Relaxed structures from a DFT study of a neutral Be atom on In's site in clean InAs(110)

They can include metastable forms and reference structures, such as a clean host or a free molecule. Learned potentials proposed many of the starting structures, and made any amorphous part.

A slab (As54BeH12In53, net moment 1 μB), relaxed in r2SCAN+rVV10 with the first 24 atoms held:
120
Lattice="12.9031 0 0 0 12.1652 0 0 0 32.5" pbc="T T F"
H 0 1.01 6
H 4.301 1.01 6
H 8.602 1.01 6
H 0 7.093 6
H 4.301 7.093 6
H 8.602 7.093 6
H 2.151 3.679 6.18
H 6.452 3.679 6.18
H 10.753 3.679 6.18
H 2.151 9.761 6.18
H 6.452 9.761 6.18
H 10.753 9.761 6.18
In 0 0 7.429
In 4.301 0 7.429
In 8.602 0 7.429
As 2.151 4.562 7.429
As 6.452 4.562 7.429
As 10.753 4.562 7.429
In 0 6.083 7.429
In 4.301 6.083 7.429
In 8.602 6.083 7.429
As 2.151 10.645 7.429
As 6.452 10.645 7.429
As 10.753 10.645 7.429
In 2.151 2.937 9.519
In 6.451 2.935 9.517
In 10.753 2.937 9.521
In 2.15 9.02 9.521
In 6.451 9.021 9.521
In 10.753 9.021 9.52
As 0 1.416 9.617
As 4.301 1.415 9.616
As 8.602 1.415 9.617
As 0 7.499 9.616
As 4.301 7.5 9.617
As 8.603 7.5 9.615
As 2.151 4.447 11.69
As 6.451 4.448 11.684
As 10.752 4.444 11.695
In -0.001 5.964 11.746
In 4.301 5.967 11.75
In 8.603 5.964 11.743
As 2.149 10.527 11.695
As 6.452 10.527 11.696
As 10.753 10.53 11.693
In 0.001 12.049 11.748
In 4.3 12.045 11.746
In 8.602 12.048 11.749
In 6.451 2.934 13.842
As 0.001 1.416 13.882
As 4.3 1.414 13.877
As 8.601 1.413 13.883
In 2.152 2.937 13.852
In 10.752 2.933 13.86
As 4.301 7.495 13.887
As 8.604 7.495 13.875
As 12.901 7.492 13.881
In 2.149 9.013 13.857
In 6.452 9.014 13.859
In 10.754 9.015 13.853
As 10.752 4.438 16.029
As 2.151 4.451 16.013
As 6.451 4.454 15.996
In 4.299 5.975 16.035
In 8.607 5.969 16.015
In 12.899 5.968 16.025
As 2.148 10.527 16.018
As 6.451 10.527 16.023
As 10.754 10.53 16.014
In 0.001 12.05 16.02
In 4.299 12.046 16.013
In 8.602 12.046 16.022
In 6.448 2.927 18.142
As 8.607 7.517 18.144
As 0.007 1.411 18.162
As 4.298 1.407 18.152
As 8.596 1.405 18.167
In 2.152 2.939 18.175
In 10.752 2.925 18.198
As 4.299 7.505 18.178
As 12.9 7.507 18.159
In 2.149 9.028 18.193
In 6.447 9.028 18.198
In 10.759 9.04 18.193
As 2.151 4.431 20.335
As 6.44 4.46 20.276
In 0.009 5.974 20.289
In 4.281 5.99 20.325
In 8.607 5.965 20.254
In 4.3 12.037 20.282
In 0.027 12.074 20.315
In 8.578 12.059 20.317
As 10.758 4.438 20.357
As 2.157 10.497 20.381
As 6.441 10.49 20.393
As 10.758 10.557 20.354
As 4.292 1.419 22.438
As 8.606 7.548 22.387
As 12.895 7.513 22.444
As 0.047 1.473 22.467
As 8.588 1.465 22.471
In 6.413 2.97 22.468
In 2.205 3.033 22.607
In 10.771 2.959 22.576
As 4.287 7.359 22.582
In 2.185 8.979 22.592
In 6.38 8.971 22.608
In 10.769 9.065 22.557
Be 4.096 5.658 23.986
In 8.718 5.611 24.115
In 0.014 11.632 24.133
In 4.298 11.611 24.143
In 8.585 11.615 24.133
In 0.111 5.547 24.167
As 6.197 4.8 24.374
As 2.406 4.475 24.791
As 10.799 4.273 24.9
As 2.15 10.335 24.881
As 6.446 10.331 24.89
As 10.754 10.362 24.868

A slab (As54BeH12In53, net moment 1 μB), relaxed in r2SCAN+rVV10 with the first 24 atoms held:
120
Lattice="12.9031 0 0 0 12.1652 0 0 0 32.5" pbc="T T F"
H 0 1.01 6
H 4.301 1.01 6
H 8.602 1.01 6
H 0 7.093 6
H 4.301 7.093 6
H 8.602 7.093 6
H 2.151 3.679 6.18
H 6.452 3.679 6.18
H 10.753 3.679 6.18
H 2.151 9.761 6.18
H 6.452 9.761 6.18
H 10.753 9.761 6.18
In 0 0 7.429
In 4.301 0 7.429
In 8.602 0 7.429
As 2.151 4.562 7.429
As 6.452 4.562 7.429
As 10.753 4.562 7.429
In 0 6.083 7.429
In 4.301 6.083 7.429
In 8.602 6.083 7.429
As 2.151 10.645 7.429
As 6.452 10.645 7.429
As 10.753 10.645 7.429
In 2.151 2.939 9.524
In 6.452 2.938 9.52
In 10.752 2.938 9.52
In 2.151 9.02 9.52
In 6.451 9.02 9.521
In 10.753 9.02 9.521
As 0 1.418 9.615
As 4.301 1.418 9.615
As 8.602 1.416 9.616
As 0 7.498 9.616
As 4.301 7.498 9.616
As 8.602 7.499 9.616
As 2.151 4.443 11.703
As 6.453 4.445 11.693
As 10.751 4.445 11.693
In 0.001 5.962 11.745
In 4.301 5.962 11.745
In 8.602 5.966 11.747
As 2.151 10.531 11.69
As 6.45 10.529 11.693
As 10.754 10.529 11.693
In 8.602 12.046 11.744
In 0 12.05 11.744
In 4.301 12.05 11.744
As 4.303 1.415 13.878
As 8.602 1.406 13.881
As 12.901 1.415 13.878
In 2.151 2.932 13.872
In 6.456 2.933 13.857
In 10.749 2.933 13.857
As 0.002 7.498 13.875
As 4.299 7.498 13.875
As 8.602 7.499 13.879
In 2.151 9.019 13.852
In 6.451 9.017 13.856
In 10.754 9.017 13.856
As 2.151 4.444 16.041
As 6.453 4.455 16.013
As 10.751 4.454 16.013
In 0.004 5.968 16.011
In 4.298 5.968 16.011
In 8.602 5.978 16.024
As 2.151 10.529 16.015
As 6.445 10.521 16.024
As 10.759 10.521 16.024
In 8.602 12.038 16.019
In 0 12.052 16.016
In 4.301 12.052 16.016
As 0.003 1.423 18.146
As 4.298 1.423 18.146
As 8.602 1.432 18.136
In 6.446 2.945 18.179
In 10.758 2.945 18.179
In 2.151 2.952 18.23
As 0.013 7.48 18.163
As 4.288 7.48 18.163
As 8.602 7.52 18.16
In 2.15 9.019 18.181
In 6.433 9.021 18.201
In 10.771 9.021 18.201
As 6.452 4.452 20.343
As 10.752 4.452 20.343
In 0.055 5.909 20.269
In 4.246 5.909 20.269
In 8.602 5.989 20.287
As 2.15 10.523 20.337
As 6.44 10.555 20.344
As 10.764 10.556 20.344
In 0.019 12.098 20.308
In 4.282 12.098 20.308
In 8.602 12.072 20.265
As 2.15 4.304 20.518
Be 2.15 2.822 22.323
As 8.602 1.468 22.409
As 0.22 1.577 22.379
As 4.081 1.577 22.379
As 4.312 7.554 22.372
As 12.892 7.554 22.372
In 6.371 2.909 22.516
In 10.833 2.91 22.516
As 8.602 7.536 22.453
In 2.15 9.07 22.577
In 6.456 9.09 22.566
In 10.747 9.09 22.566
As 2.15 4.289 24.036
In 4.451 5.558 24.009
In 12.752 5.558 24.009
In 0.048 11.743 24.041
In 4.253 11.743 24.041
In 8.602 5.528 24.113
In 8.602 11.664 24.111
As 6.402 10.457 24.834
As 10.803 10.457 24.834
As 6.472 4.213 24.864
As 10.732 4.213 24.864
As 2.151 10.408 24.852

A slab (As54BeH12In53, net moment 0.1 μB), relaxed in r2SCAN+rVV10 with the first 24 atoms held:
120
Lattice="12.9031 0 0 0 12.1652 0 0 0 32.5" pbc="T T F"
H 0 1.01 6
H 4.301 1.01 6
H 8.602 1.01 6
H 0 7.093 6
H 4.301 7.093 6
H 8.602 7.093 6
H 2.151 3.679 6.18
H 6.452 3.679 6.18
H 10.753 3.679 6.18
H 2.151 9.761 6.18
H 6.452 9.761 6.18
H 10.753 9.761 6.18
In 0 0 7.429
In 4.301 0 7.429
In 8.602 0 7.429
As 2.151 4.562 7.429
As 6.452 4.562 7.429
As 10.753 4.562 7.429
In 0 6.083 7.429
In 4.301 6.083 7.429
In 8.602 6.083 7.429
As 2.151 10.645 7.429
As 6.452 10.645 7.429
As 10.753 10.645 7.429
In 2.152 2.943 9.523
In 6.451 2.943 9.523
In 10.753 2.94 9.522
In 2.153 9.019 9.521
In 6.45 9.019 9.521
In 10.753 9.021 9.521
As 0.002 1.419 9.615
As 4.301 1.42 9.613
As 8.601 1.419 9.615
As 0 7.499 9.615
As 4.301 7.493 9.624
As 8.603 7.499 9.615
As 10.753 4.442 11.696
As 2.151 4.453 11.693
As 6.453 4.452 11.693
In 8.607 5.971 11.75
In 12.9 5.971 11.75
As 2.153 10.529 11.689
As 6.451 10.529 11.689
As 10.753 10.536 11.688
In 0.004 12.052 11.747
In 4.302 12.052 11.743
In 8.6 12.052 11.747
In 4.302 5.974 11.773
As 0.009 1.409 13.882
As 4.302 1.416 13.871
As 8.595 1.409 13.882
In 2.154 2.943 13.859
In 6.451 2.943 13.86
In 10.754 2.926 13.863
As 4.302 7.498 13.914
As 8.606 7.513 13.872
As 12.901 7.513 13.873
In 2.158 9.027 13.861
In 6.447 9.027 13.861
In 10.754 9.042 13.865
As 2.162 4.465 16.003
As 6.445 4.465 16.003
As 10.755 4.46 16.003
In 0.008 5.979 16.012
In 8.6 5.98 16.012
As 2.169 10.511 16.037
As 6.438 10.511 16.037
As 10.755 10.568 16.02
In 0.032 12.065 16.043
In 4.304 12.059 16.017
In 8.576 12.065 16.043
In 4.304 6.01 16.1
As 0.039 1.486 18.142
As 4.304 1.456 18.123
As 8.57 1.486 18.142
As 0.008 7.521 18.134
As 8.6 7.521 18.134
In 2.192 3.039 18.234
In 6.418 3.039 18.234
In 10.756 2.963 18.184
In 2.228 8.959 18.197
In 6.382 8.959 18.196
In 10.756 9.035 18.174
As 4.304 7.338 18.363
Be 4.308 6.013 20.246
In 4.307 12.082 20.248
As 10.758 4.489 20.323
As 2.396 4.658 20.298
As 6.217 4.657 20.298
In 0.082 5.965 20.255
In 8.532 5.965 20.255
As 2.156 10.542 20.301
As 6.455 10.542 20.301
As 10.757 10.565 20.313
In 0.016 12.092 20.25
In 8.597 12.092 20.25
As 4.307 7.415 22.077
As 0.045 1.509 22.374
As 4.307 1.483 22.38
As 8.57 1.509 22.374
In 2.192 3.081 22.448
In 6.424 3.081 22.448
As 0.009 7.548 22.381
As 8.606 7.548 22.381
In 10.76 2.989 22.535
In 2.226 8.997 22.483
In 6.39 8.997 22.483
In 10.759 9.071 22.528
In 4.311 5.632 23.973
In 0.044 11.662 24.041
In 8.576 11.662 24.041
In 0.014 5.581 24.091
In 8.607 5.581 24.091
In 4.31 11.656 24.056
As 2.19 4.333 24.794
As 6.43 4.332 24.794
As 10.761 4.307 24.837
As 2.178 10.342 24.774
As 6.441 10.343 24.774
As 10.761 10.439 24.795

A slab (As54BeH12In53, net moment 0.1 μB), relaxed in r2SCAN+rVV10 with the first 24 atoms held:
120
Lattice="12.9031 0 0 0 12.1652 0 0 0 32.5" pbc="T T F"
H 0 1.01 6
H 4.301 1.01 6
H 8.602 1.01 6
H 0 7.093 6
H 4.301 7.093 6
H 8.602 7.093 6
H 2.151 3.679 6.18
H 6.452 3.679 6.18
H 10.753 3.679 6.18
H 2.151 9.761 6.18
H 6.452 9.761 6.18
H 10.753 9.761 6.18
In 0 0 7.429
In 4.301 0 7.429
In 8.602 0 7.429
As 2.151 4.562 7.429
As 6.452 4.562 7.429
As 10.753 4.562 7.429
In 0 6.083 7.429
In 4.301 6.083 7.429
In 8.602 6.083 7.429
As 2.151 10.645 7.429
As 6.452 10.645 7.429
As 10.753 10.645 7.429
In 2.151 2.948 9.54
In 6.455 2.941 9.523
In 10.75 2.941 9.523
In 2.151 9.022 9.519
In 6.449 9.023 9.522
In 10.757 9.022 9.522
As 0.001 1.421 9.614
As 4.301 1.421 9.614
As 8.602 1.411 9.618
As 0.002 7.498 9.615
As 4.3 7.498 9.615
As 8.602 7.505 9.611
As 2.152 4.441 11.729
As 6.455 4.46 11.686
As 10.751 4.46 11.686
In 0.008 5.971 11.75
In 4.296 5.971 11.75
As 2.152 10.53 11.687
As 6.444 10.525 11.696
As 10.763 10.524 11.696
In 8.604 12.038 11.749
In 0.005 12.057 11.748
In 4.299 12.057 11.748
In 8.604 5.987 11.751
In 6.449 2.942 13.847
In 10.76 2.943 13.847
As 0.01 1.429 13.867
As 4.295 1.429 13.867
As 8.604 1.423 13.862
In 2.153 2.972 13.943
As 0.019 7.475 13.897
As 4.286 7.476 13.897
As 8.604 7.533 13.877
In 2.153 9.025 13.856
In 6.425 9.029 13.877
In 10.785 9.029 13.877
As 6.448 4.463 15.996
As 10.762 4.463 15.996
In 0.077 5.905 16.025
In 4.233 5.905 16.024
In 8.606 5.974 15.996
As 2.154 10.564 15.991
As 6.419 10.591 16.005
As 10.792 10.591 16.005
In 8.606 12.068 16.01
In 0.039 12.148 16.069
In 4.27 12.148 16.069
As 2.154 4.289 16.23
As 8.607 1.474 18.111
As 0.247 1.627 18.111
As 4.065 1.626 18.111
Be 2.158 2.964 18.141
As 0.008 7.515 18.103
As 4.302 7.514 18.103
As 8.607 7.536 18.106
In 6.445 9.047 18.145
In 10.77 9.047 18.145
In 6.375 2.925 18.151
In 10.841 2.925 18.15
In 2.156 9.046 18.151
As 2.157 4.29 20.031
In 0.078 5.917 20.188
In 4.238 5.917 20.189
In 8.61 5.986 20.221
In 8.61 12.089 20.225
In 0.039 12.163 20.167
In 4.277 12.163 20.167
As 6.452 4.46 20.294
As 10.765 4.46 20.294
As 2.157 10.572 20.293
As 6.425 10.596 20.268
As 10.792 10.596 20.268
As 0.026 7.523 22.312
As 4.292 7.523 22.313
As 8.61 7.576 22.34
As 0.013 1.473 22.368
As 4.304 1.473 22.368
As 8.61 1.458 22.39
In 2.159 3.029 22.377
In 6.46 2.992 22.522
In 10.762 2.992 22.522
In 2.159 9.071 22.498
In 6.431 9.076 22.464
In 10.791 9.076 22.464
In 0.011 5.584 24.049
In 4.313 5.584 24.049
In 8.613 5.613 24.059
In 8.613 11.626 24.066
In 0.018 11.661 24.057
In 4.305 11.661 24.058
As 2.161 4.279 24.723
As 6.469 4.329 24.814
As 10.756 4.33 24.813
As 2.161 10.374 24.806
As 6.446 10.358 24.787
As 10.779 10.357 24.787

A slab (As54BeH12In53, net moment 0.2 μB), relaxed in r2SCAN+rVV10 with the first 24 atoms held:
120
Lattice="12.9031 0 0 0 12.1652 0 0 0 32.5" pbc="T T F"
H 0 1.01 6
H 4.301 1.01 6
H 8.602 1.01 6
H 0 7.093 6
H 4.301 7.093 6
H 8.602 7.093 6
H 2.151 3.679 6.18
H 6.452 3.679 6.18
H 10.753 3.679 6.18
H 2.151 9.761 6.18
H 6.452 9.761 6.18
H 10.753 9.761 6.18
In 0 0 7.429
In 4.301 0 7.429
In 8.602 0 7.429
As 2.151 4.562 7.429
As 6.452 4.562 7.429
As 10.753 4.562 7.429
In 0 6.083 7.429
In 4.301 6.083 7.429
In 8.602 6.083 7.429
As 2.151 10.645 7.429
As 6.452 10.645 7.429
As 10.753 10.645 7.429
In 2.151 2.943 9.523
In 6.451 2.943 9.523
In 10.753 2.94 9.522
In 2.153 9.019 9.521
In 6.45 9.019 9.521
In 10.753 9.021 9.521
As 0.002 1.419 9.615
As 4.301 1.42 9.613
As 8.601 1.419 9.615
As 0 7.499 9.615
As 4.301 7.493 9.624
As 8.603 7.499 9.615
As 10.753 4.442 11.697
As 2.15 4.453 11.693
As 6.453 4.453 11.693
As 2.153 10.53 11.689
As 6.45 10.53 11.689
As 10.753 10.536 11.688
In 0.003 12.052 11.747
In 4.302 12.052 11.743
In 8.6 12.052 11.747
In 4.302 5.974 11.774
In 8.607 5.971 11.75
In 12.9 5.971 11.75
As 0.009 1.41 13.882
As 4.302 1.417 13.871
As 8.595 1.41 13.882
In 2.153 2.944 13.86
In 6.451 2.944 13.86
In 10.753 2.927 13.865
As 4.302 7.499 13.914
As 8.606 7.514 13.873
As 12.901 7.514 13.873
In 2.157 9.028 13.861
In 6.447 9.028 13.861
In 10.754 9.043 13.866
As 2.16 4.466 16.003
As 6.444 4.467 16.003
As 10.754 4.462 16.004
In 0.007 5.981 16.013
In 8.598 5.981 16.013
As 2.168 10.511 16.038
As 6.437 10.512 16.038
As 10.754 10.57 16.021
In 0.031 12.066 16.043
In 4.302 12.059 16.017
In 8.574 12.066 16.043
In 4.302 6.011 16.101
As 0.037 1.489 18.142
As 4.303 1.458 18.123
As 8.568 1.489 18.142
As 0.007 7.524 18.134
As 8.598 7.524 18.134
In 2.19 3.041 18.236
In 6.415 3.042 18.236
In 10.754 2.965 18.185
In 2.226 8.962 18.199
In 6.379 8.962 18.2
In 10.754 9.038 18.176
As 4.303 7.34 18.363
Be 4.304 6.015 20.245
In 0.012 12.096 20.25
In 4.303 12.086 20.248
As 10.754 4.491 20.325
As 2.392 4.66 20.299
As 6.214 4.66 20.299
In 0.078 5.967 20.254
In 8.528 5.967 20.255
As 2.153 10.546 20.302
As 6.453 10.545 20.304
As 10.754 10.567 20.315
In 8.594 12.095 20.25
As 4.302 7.418 22.077
As 0.04 1.512 22.374
As 4.304 1.486 22.381
As 8.566 1.512 22.374
In 2.188 3.082 22.449
As 0.005 7.552 22.38
As 8.601 7.551 22.382
In 10.755 2.992 22.539
In 6.42 3.084 22.45
In 2.221 9 22.484
In 6.385 8.999 22.486
In 10.754 9.073 22.532
In 4.306 5.637 23.973
In 0.039 11.664 24.041
In 8.568 11.664 24.042
In 0.006 5.586 24.092
In 8.601 5.585 24.093
In 4.304 11.657 24.057
As 2.184 4.341 24.791
As 6.424 4.336 24.795
As 10.755 4.311 24.84
As 2.172 10.345 24.776
As 6.435 10.345 24.777
As 10.755 10.444 24.797

A slab (As54BeH12In53), relaxed in r2SCAN+rVV10 with the first 24 atoms held:
120
Lattice="12.9031 0 0 0 12.1652 0 0 0 32.5" pbc="T T F"
H 0 1.01 6
H 4.301 1.01 6
H 8.602 1.01 6
H 0 7.093 6
H 4.301 7.093 6
H 8.602 7.093 6
H 2.151 3.679 6.18
H 6.452 3.679 6.18
H 10.753 3.679 6.18
H 2.151 9.761 6.18
H 6.452 9.761 6.18
H 10.753 9.761 6.18
In 0 0 7.429
In 4.301 0 7.429
In 8.602 0 7.429
As 2.151 4.562 7.429
As 6.452 4.562 7.429
As 10.753 4.562 7.429
In 0 6.083 7.429
In 4.301 6.083 7.429
In 8.602 6.083 7.429
As 2.151 10.645 7.429
As 6.452 10.645 7.429
As 10.753 10.645 7.429
In 2.151 2.948 9.54
In 6.455 2.941 9.523
In 10.75 2.941 9.523
In 2.151 9.022 9.52
In 6.449 9.023 9.522
In 10.756 9.023 9.522
As 0 1.421 9.614
As 4.301 1.421 9.614
As 8.602 1.411 9.618
As 0.002 7.499 9.614
As 4.299 7.499 9.614
As 8.602 7.505 9.611
As 2.151 4.441 11.73
As 6.454 4.461 11.686
As 10.75 4.461 11.686
In 0.007 5.972 11.75
In 4.294 5.972 11.75
As 2.151 10.531 11.687
As 6.442 10.525 11.696
As 10.762 10.525 11.696
In 8.602 12.039 11.75
In 0.004 12.058 11.748
In 4.298 12.057 11.748
In 8.602 5.988 11.752
In 6.447 2.943 13.848
In 10.758 2.943 13.848
As 0.008 1.43 13.867
As 4.293 1.43 13.867
As 8.602 1.425 13.862
In 2.151 2.974 13.944
As 0.018 7.476 13.897
As 4.284 7.476 13.897
As 8.602 7.534 13.877
In 2.151 9.026 13.856
In 6.422 9.03 13.878
In 10.783 9.03 13.878
As 6.445 4.464 15.996
As 10.759 4.464 15.996
In 0.073 5.906 16.024
In 4.229 5.906 16.025
In 8.602 5.976 15.996
As 2.151 10.566 15.992
As 6.416 10.593 16.006
As 10.789 10.593 16.006
In 8.603 12.069 16.01
In 0.036 12.15 16.069
In 4.266 12.15 16.069
As 2.151 4.29 16.231
As 8.602 1.476 18.111
As 0.242 1.629 18.111
As 4.059 1.629 18.111
Be 2.151 2.964 18.142
As 0.003 7.518 18.102
As 4.298 7.518 18.102
As 8.602 7.539 18.105
In 6.441 9.051 18.146
In 10.764 9.051 18.147
In 6.369 2.928 18.152
In 10.835 2.928 18.152
In 2.15 9.049 18.153
As 2.151 4.293 20.031
In 0.033 0.001 20.166
In 4.269 0 20.166
In 0.07 5.919 20.186
In 4.232 5.919 20.186
In 8.603 5.99 20.221
In 8.602 12.092 20.226
As 6.447 4.463 20.296
As 10.758 4.463 20.296
As 2.151 10.575 20.295
As 6.418 10.599 20.27
As 10.787 10.599 20.27
As 0.019 7.525 22.311
As 4.283 7.525 22.311
As 8.602 7.578 22.341
As 0.005 1.476 22.369
As 4.297 1.476 22.368
As 8.602 1.461 22.391
In 2.151 3.033 22.378
In 6.452 2.994 22.524
In 10.753 2.994 22.525
In 2.151 9.072 22.502
In 6.423 9.078 22.467
In 10.782 9.078 22.467
In -0.001 5.589 24.049
In 4.302 5.588 24.049
In 8.602 5.616 24.06
In 8.602 11.628 24.067
In 0.009 11.664 24.057
In 4.293 11.664 24.057
As 2.151 4.285 24.722
As 6.458 4.333 24.815
As 10.746 4.333 24.816
As 2.151 10.376 24.808
As 6.435 10.361 24.789
As 10.77 10.362 24.789

A slab (As54BeH12In53), relaxed in r2SCAN+rVV10 with the first 24 atoms held:
120
Lattice="12.9031 0 0 0 12.1652 0 0 0 32.5" pbc="T T F"
H 0 1.01 6
H 4.301 1.01 6
H 8.602 1.01 6
H 0 7.093 6
H 4.301 7.093 6
H 8.602 7.093 6
H 2.151 3.679 6.18
H 6.452 3.679 6.18
H 10.753 3.679 6.18
H 2.151 9.761 6.18
H 6.452 9.761 6.18
H 10.753 9.761 6.18
In 0 0 7.429
In 4.301 0 7.429
In 8.602 0 7.429
As 2.151 4.562 7.429
As 6.452 4.562 7.429
As 10.753 4.562 7.429
In 0 6.083 7.429
In 4.301 6.083 7.429
In 8.602 6.083 7.429
As 2.151 10.645 7.429
As 6.452 10.645 7.429
As 10.753 10.645 7.429
In 6.445 2.937 9.516
In 10.761 2.937 9.516
In 2.151 9.019 9.515
In 6.425 9.027 9.531
In 10.78 9.027 9.531
As 0.012 1.428 9.601
As 4.29 1.428 9.601
As 8.602 1.424 9.605
In 2.151 2.983 9.58
As 0.016 7.473 9.632
As 4.285 7.473 9.632
As 8.602 7.526 9.608
As 6.446 4.46 11.671
As 10.76 4.46 11.671
In 0.076 5.896 11.747
In 4.227 5.896 11.747
In 8.603 5.97 11.719
As 2.151 10.556 11.664
As 6.414 10.583 11.677
As 10.792 10.583 11.677
In 8.603 12.053 11.731
In 0.04 12.139 11.786
In 4.264 12.139 11.786
As 2.151 4.274 11.896
As 8.604 1.461 13.83
As 0.243 1.617 13.827
As 4.061 1.617 13.827
In 6.372 2.914 13.812
In 10.836 2.914 13.812
Be 2.153 2.957 13.81
As 0.006 7.503 13.828
As 4.298 7.503 13.828
As 8.603 7.53 13.831
In 2.152 9.034 13.814
In 6.44 9.037 13.809
In 10.768 9.037 13.809
As 2.153 4.297 15.703
As 6.447 4.471 15.949
As 10.761 4.471 15.949
In 0.075 5.911 15.922
In 4.231 5.911 15.922
As 6.419 10.598 15.934
As 10.79 10.598 15.934
In 8.605 12.075 15.946
In 0.036 12.155 15.883
In 4.27 12.155 15.883
In 8.605 5.983 15.953
As 2.153 10.573 15.954
In 2.154 2.999 18.004
As 0.02 7.5 18.038
As 4.287 7.5 18.038
As 8.605 1.449 18.081
As 0.01 1.454 18.072
As 4.296 1.454 18.072
In 6.45 2.97 18.115
In 10.76 2.97 18.115
As 8.605 7.556 18.062
In 2.154 9.049 18.107
In 6.425 9.053 18.08
In 10.785 9.053 18.079
As 2.154 4.467 20.212
In 0.009 6.01 20.193
In 4.299 6.01 20.194
In 8.606 6.026 20.196
In 0.006 12.087 20.194
In 4.303 12.087 20.194
In 8.606 12.07 20.196
As 6.458 4.482 20.275
As 10.753 4.482 20.275
As 2.154 10.547 20.276
As 6.446 10.54 20.262
As 10.764 10.54 20.261
As 0.002 1.473 22.343
As 4.307 1.473 22.343
As 8.606 1.462 22.347
In 2.154 3.004 22.445
As 0.006 7.55 22.353
As 4.303 7.55 22.353
As 8.606 7.557 22.361
In 6.46 2.998 22.492
In 10.752 2.998 22.492
In 2.154 9.081 22.505
In 6.451 9.081 22.496
In 10.761 9.081 22.496
In 0.002 5.576 24.053
In 4.307 5.576 24.053
In 8.607 5.583 24.063
In 0.006 11.677 24.057
In 4.303 11.678 24.057
In 8.606 11.666 24.062
As 2.154 4.287 24.769
As 6.457 4.3 24.804
As 10.755 4.3 24.804
As 2.155 10.398 24.806
As 6.451 10.393 24.801
As 10.762 10.393 24.801
